Computed values

hexagonal MoW₄C₅ (P6̄m2, No. 187), Ta_{W} (site 1 of 2), 1 out of 16 by hybrid DFT (HSE06) => substitutional energy -0.12 eV
tetragonal Cr₂CuO₄ (I4₁/amd, No. 141), Ni_{Cu}, 1 out of 4 by DFT (PBEsol) => substitutional energy 0.81 eV
Zn2SiO4-V (Imma), Ag substituting for Zn (site 2 of 3), 1 in 8 by hybrid DFT (HSE06) => substitutional energy 4.09 eV
monoclinic SbP₅ (Cm, No. 8), Te_{P} (site 2 of 5), 1 out of 30 by r2SCAN+D3(BJ)-ATM+SOC (remark: doubtful: it includes the strain energy of another functional's geometry) => substitutional energy 1.01 eV